Computed values

- rutile phase of TiO2, (100) film clamped to the lattice of IrO2, space group Pnn2, the ideal rutile cell's axes, single domain at 0 K and fixed strain: r2SCAN+rVV10 with PBEsol's Born charges and ε∞ (remark: this method missed its lab check; the cell is polar, so this may be a frozen ferroelectric's response; undoped rutile TiO2 comes out much too soft) mean static permittivity 71.3, static permittivity normal to the film 85.5, static permittivity along a 85.5, static permittivity along b 80.8, static permittivity along c 47.6
- α-cristobalite SiO2(101) with 4.9 NH2 per nm², band of the symmetric N-H stretch of weakly hydrogen-bonded NH2 bonded to Si (the lower in wavenumber of 2 such; 4 modes per cell) at the reacting site before the step N-H* + HfCl4 → N-HfCl3* + HCl, 1.6 nm² cell: PBEsol (remark: one of several forms of this termination) mean length of the stretching bonds 1.033 Å
- Pca2₁ HfO2 with Zr on 25% of cation sites, the dopants filling neighbouring cation planes one after another along b, Hf24Zr8O64 simulation cell under stress-free conditions, homogeneous 180° switching with the roles of the ferroelectric and spacer layers reversed: PBEsol (remark: not checked against measurements) energy of the reversed state relative to the start, with the dopants left in place 0.0 meV per formula unit, spontaneous polarization (half the charge switched along c) 54.5 μC/cm²
- non-crystalline In–Ga–Zn oxide with [In]:[Ga]:[Zn] = 3:1:2, O atom (bonded to 3 In and 1 Zn at 2.06 to 2.34 Å), non-defective cell, melt-quench realization 3: r2SCAN with semicore states (remark: such values missed their lab check; a learned potential made the glass) quadrupole coupling C_Q of ¹⁷O -1.96 MHz
- GaN in P6_3mc, ordered alloy with Al substituting for 1 of 6 Ga atoms, B4 parent lattice, cell formula Ga5AlN6, cell symmetry P31m, total charge 0: PBEsol mean lattice constant a (of the host's cell) 3.172 Å, mean lattice constant c (of the host's cell) 5.161 Å
- CoSi2 in Fm-3m, CaF2-type, under pure shear stress on (001) along [110]: r²SCAN (remark: past the first instability in r2SCAN) true shear stress (at 14% shear strain) 11.0 GPa
- SiH3Br* → SiH3* + Br* on Mo(111): r2SCAN+rVV10//rev-vdW-DF2 (remark: the same calculation in rev-vdW-DF2 missed its lab check; it probably has a faster way to split; no saddle was found on the path) energy of the proposed path's top above the adsorbed reactant 0.01 eV, energy of the proposed path's top relative to the gas-phase reactant -2.32 eV
- reaction CFBrI(g) + e⁻ → CBrI(g) + F⁻(g): r2SCAN-D4//ωB97X-D3(BJ) (remark: not checked against measurements) thermochemical threshold energy at 0 K 1.16 eV
- vacuum-separated HfO2 (110) slab containing 3 cation planes and constructed from the non-centrosymmetric orthorhombic structure (space group Pca2_1), c as the polar axis, unpassivated: r2SCAN+rVV10 (remark: not checked against measurements; it may have no barrier to the lower form; only metastable) mean cation Bader charge in cation layer 1 (counted from the surface, mean of both faces) 2.57 e, mean cation Bader charge in cation layer 2 (counted from the surface, mean of both faces) 2.65 e
- gas-phase dissociative ionization e⁻ + AlMe(OMe) → AlMe + OCH3⁺ (rearranged) + 2 e⁻: ωB97M-V//ωB97X-D3(BJ) (remark: not checked against measurements) thermochemical threshold energy at 0 K 10.36 eV
- neutral P atom interacting with a neutral V atom in vacuum, energy: CM frame, scattering: classical, potential: repulsive part, state: lowest found: scalar-relativistic PBE0 (remark: not checked against measurements) momentum-transfer cross section (at 100 eV) 3.09 Å², momentum-transfer cross section (at 300 eV) 1.85 Å², momentum-transfer cross section (at 1000 eV) 0.857 Å², momentum-transfer cross section (at 3000 eV) 0.382 Å²
- gas-phase dissociative ionization e⁻ + Al(OMe)2 → Al(OMe) + OCH3⁺ (rearranged) + 2 e⁻: B2GP-PLYP-D3(BJ)//ωB97X-D3(BJ) (remark: not checked against measurements) thermochemical threshold energy at 0 K 9.94 eV
- C dangling bond (three Si back bonds) near the interface of SiO2 with the polar faces of 4H-SiC, 0.8 Å into the 4H-SiC from interface 2, the C face, (000-1), of 4H-SiC against SiO2, total charge 0, reaction: C• + H2O → C-OH + H: HISS (remark: one path at one site in one model; not checked against measurements) forward barrier 2.69 eV, reverse barrier 1.04 eV, reaction energy (final less initial state) 1.65 eV
- 1H-WS2 monolayer, free-standing, with one top-side S point vacancy and one V atom, adatom site after deposition from below: r2SCAN+rVV10 (remark: this method missed its lab check) height above the sheet's mid-plane -2.90 Å
- reaction InCl2Br(g) + e⁻ → InClBr(g) + Cl⁻(g): PBE0-D3(BJ)//ωB97X-D3(BJ) (remark: not checked against measurements) thermochemical threshold energy at 0 K 0.05 eV
- gaseous GaMe2(O2CH): PBE0-D3(BJ) Ga-C distance (centre to ligand) 1.941 Å, Ga-O distance (centre to ligand) 2.053 Å, intrinsic atomic orbital charge on the central Ga 1.04 e, Bader charge on the central Ga 1.50 e
- CHC adsorbed on Rh(111) precovered with 4.0 I per nm², 1.01 nm² cell: RPBE//rev-vdW-DF2 (remark: the same calculation in rev-vdW-DF2 missed its lab check on clean surfaces) formation energy (against CH4(g) and H2(g)) 3.93 eV, change in adsorption energy from the clean surface (positive if weaker) 0.73 eV
- cubic diamond (C), N at an interstitial site (N_i), charge 0, spin 1/2, about C2v symmetry, nucleus: C with 4 C at 1.50 to 1.55 Å, 2.22 Å from the atom with the most spin, mean of 4 alike: DD-PBE0 on HSE06 geometries isotropic ¹³C hyperfine coupling a 37.1 MHz, axial ¹³C hyperfine coupling b (A∥ = a + 2b) 3.72 MHz, net spin on the atom (in its Voronoi cell) 0.031 electrons
- YAl3N4 in Cm, substitutional C on the Al site (C_Al), ordered compound, not a random alloy, Wyckoff site 2a, 4 × N at d_avg = 1.96 Å: r²SCAN distance from the C atom to its nearest neighbour, N (charge +1) 1.36 Å, displacement of the C atom from the lattice site (charge +1) 0.87 Å, distance from the C atom to its nearest neighbour, N (charge -1) 1.36 Å, displacement of the C atom from the lattice site (charge -1) 1.20 Å
- gas-phase reaction ZrCl2(NMe2)2 → ZrCl(NMe2)2 + Cl: CCSD(T)//PBE0-D3(BJ) (remark: not checked against measurements) bond dissociation enthalpy at 298 K 500.7 kJ/mol
- the reaction CHCHC* → CHC* + CH* on Ru/Si-terminated CsCl-type RuSi(110): r2SCAN+rVV10//rev-vdW-DF2 (remark: the same calculation in rev-vdW-DF2 missed its lab check) activation barrier from the adsorbed reactant 1.50 eV
- RhSi in Pnma, off-center B on the Rh site: r²SCAN relaxation volume (192-site supercell) 1.2 Å³, distance from the defect atom to the nearest Si atom 2.06 Å, displacement of the B defect atom from the center of its site 1.43 Å, Bader charge of the B defect atom -1.06 e
- gas-phase dissociative ionization e⁻ + Te(OEt)2 → Te(OEt) + OEt⁺ (rearranged) + 2 e⁻: B2GP-PLYP-D3(BJ)//ωB97X-D3(BJ) (remark: not checked against measurements) thermochemical threshold energy at 0 K 8.66 eV
- bare RuAl(110), surface Ru atom (bonded to H, 6 Al and 4 Ru, and to Ge of the adsorbate; 0.1 Å above the adsorbate-free surface's top heavy atom; one of 2 alike) beside reacted GeH4 (split into GeH2 (on Ru) and 2 × H (on Ru)), coverage 1.00 per nm²: RPBE ΔSCF on r2SCAN+rVV10 geometries (remark: its lab check passed, but had no case like this; its calibration, in a metal, may not carry over; other products may be lower) core-level Ru 3d5/2 binding energy (from the Fermi level, calibrated to one measured line) 278.92 eV
- 4H-SiC (000-1) surface with all dangling bonds capped by H, neutral N atom on C's site, surface supercell of 0.98 nm²: rev-vdW-DF2//r2SCAN+rVV10 (remark: r2SCAN+rVV10 missed its lab check) segregation energy from the fifth atomic layer to the third atomic layer (negative if favourable) 0.12 eV, segregation energy from the fifth atomic layer to the top atomic layer, with that site's H gone to the gas as ½ H2 (negative if favourable) -1.39 eV
- heavily doped InP (F-43m) with 3.12% substitution of In by Si ([Si] = 6.1×10²⁰ cm⁻³), neutral dopants in a periodic supercell, lattice constants fixed at the undoped r2SCAN+rVV10 values, without SOC: TASK on r2SCAN geometries (remark: not checked against measurements) shift on doping of the lowest level into which the conduction band edge splits -0.162 eV, spectral weight of the lowest level into which the conduction band edge splits 86 %, shift on doping of the second-lowest level into which the conduction band edge splits 0.375 eV, spectral weight of the second-lowest level into which the conduction band edge splits 11 %
- Ru in P63/mmc, interstitial C at the I2 stacking fault on (0001): PBEsol on r2SCAN geometries (remark: not checked against measurements) segregation energy (on the lowest site in the fault, negative if bound) -1.660 eV
- second transition state in the aqueous cleavage of the Si-Si bond of SiH(OSiH3)(SiH3)-SiH3 (a cluster model of silicon's native oxide) by HF, 3 further explicit waters, etchant at 1 mol/L, associative path; at this point: Si-Si breaks and 2 H transfers: B3LYP-D4/C-PCM Si-Si distance (bond to the leaving group) 3.349 Å, magnitude of the imaginary frequency 528 cm-1
- 4H-SiC, complex of substitutional F on the C site and a Si vacancy (F_C–V_Si), on the hexagonal site of Si and the quasi-cubic site of C, magnetic moment 2 μB at charge +1 and 1 μB at charge 0, metastable configuration at charge 0: HISS mass-weighted displacement ΔQ between the charge states (+1/0) 0.89 amu^½ Å, largest displacement of an atom between the charge states (+1/0) 0.07 Å
- the reaction Ir(EtCp)(chd)(g) + 69/2 O3(g) → Ir(s) + 13 CO2(g) + 69/2 O2(g) + 17/2 H2O(g), chd: 1,3-cyclohexadiene: ωB97M-V with measured sublimation enthalpies (remark: this method missed its lab check) reaction enthalpy at 298 K -140.01 eV
- surface reaction Ti(NH)I4(ads) → Ti(HI)NI3(ads) on TiN(100) with N/Ti termination: RPBE//rev-vdW-DF2 (remark: a much lower path may exist; only an estimate, as no saddle converged) activation barrier from the adsorbed reactant 4.27 eV
- amorphous Si2N2O, reaction Si-O + NH3 → Si-NH2 + H-O of one molecule with one Si-O bond, at one 1.64 Å bond picked as typical, with the attacked Si bonded to 1 O and 3 N, and the leaving O to 2 Si at an angle of 114° to the bond: PBE0-D3(BJ) on r2SCAN+rVV10 geometries (remark: a learned potential made the glass; the attacked bond doesn't fully break) calculated gap of the cell at Γ (at the transition state) 5.01 eV, calculated gap of the cell at Γ (in the product) 5.02 eV